First-principles data

Compound, Space group, System, Functional, Remark, Maximum host-atom displacement Δr_max [Å]
cubic spinel ZnIn2S4, -, "Li_i^{0}, 28-atom cell", DFT (PBE), -, 0.243
Hf2Ti2P3, "R3, #146", "P_i^{0}, 28-atom cell", DFT (PBE), -, 0.909
Cs2LiInBr6, "Fm-3m, #225", "In_i^{0}, 30-atom cell", DFT (PBE), -, 2.846
Na3ClI2, P-3m1, "neutral Na interstitial, 24-atom cell", DFT (PBE), -, 0.457
Ga2AlAs3, "Cm, #8", "Li_i^{0}, under -1% of biaxial strain in the (001) plane, 30-atom cell", DFT (PBEsol), -, 0.062
CdTe, "P3m1, #156", "Cd_i^{0}, 36-atom cell", DFT (PBEsol), -, 0.131
SnSiO4, "I41/amd, #141", "V_O^{0}, 36-atom cell", DFT (PBE), -, 0.525
rocksalt ScN, "Fm-3m, #225", "F_i^{0}, 32-atom cell", DFT (PBE), -, 0.284
scheelite-type LuVO4, -, "H_i^{0}, 24-atom cell", DFT (PBE), -, 0.272
2H-ZnS, -, "O_i^{0}, 36-atom cell", DFT (PBEsol), -, 0.454
HgGeSb2Te5, "P3m1, #156", "Sb_i^{0}, 36-atom cell", rev-vdW-DF2, -, 0.436
HgCd3S3Se, P3m1, "neutral Cd interstitial, 32-atom cell", DFT (r2SCAN), -, 2.725
luzonite AlGa3As4, -, "H_i^{0}, 64-atom cell", DFT (r2SCAN), -, 0.455
SrCu2Sb2, "P4/nmm, #129", "Sr_i^{0}, 30-atom cell", DFT (PBEsol), -, 2.516
BaHfO2S, "P4mm, #99", "V_O^{0}, 30-atom cell", DFT (PBEsol), -, 0.115
Ti3AlC, "Pm-3m, #221", "O_i^{0}, 40-atom cell", DFT (r2SCAN), -, 0.216
orthorhombic perovskite SrHfO3, "Pnma, #62", "H_i^{0}, 40-atom cell", DFT (r2SCAN), -, 0.151
BeCdSeS, "Pmm2, #25", "F_i^{0}, 32-atom cell", DFT (PBEsol), -, 1.588
Pt3NiGeSi3, "Pm, #6", "H_i^{0}, 32-atom cell", DFT (PBE), -, 0.236
Li2CdSiGe2, "R3m, #160", "V_Si^{0}, 24-atom cell", DFT (PBE), doubtful, 2.153
NaFeAs, "P4/nmm, #129", "H_i^{0}, 24-atom cell", DFT (PBEsol), -, 0.190
Ge3Si3N8, P-6, "neutral Cu interstitial, 28-atom cell", DFT (PBE), -, 0.278
Sn2GeSi, "P3m1, #156", "H_i^{0}, under -0.75% of biaxial strain in the (0001) plane, 36-atom cell", DFT (PBE), -, 0.581
HfZrO4, Pmmn, "neutral O vacancy (site 2 of 4), 48-atom cell", DFT (PBE), -, 0.110
Mg14AgSb, "P-6m2, #187", "Mg_i^{0}, 32-atom cell", DFT (r2SCAN), -, 2.179
HfZrTi2O8, "I-4, #82", "V_O^{0} (site 2 of 2), 24-atom cell", DFT (PBEsol), -, 0.239
Li3N, "P6/mmm, #191", "Li_i^{0}, 32-atom cell", DFT (PBEsol), -, 0.447
orthorhombic PdSe2, -, "Li_i^{0}, 24-atom cell", rVV10, -, 0.302
Pt, -, "O_i^{0}, 27-atom cell", DFT (r2SCAN), -, 0.246
Nb2CN, "P-3m1, #164", "N_i^{0}, 36-atom cell", DFT (PBEsol), -, 0.600
WSTe, "P3m1, #156", "Te_i^{0}, 36-atom cell", PBE+D3(BJ), -, 1.642
SnO, Pmn21, "neutral H interstitial, under +2.4% of biaxial strain in the (010) plane, 32-atom cell", rVV10, -, 1.079